DFT results

Na₄SiSe₄ (P4̄2₁c) was studied in HSE06, where its calculated minimum direct band gap equals 3.04 eV.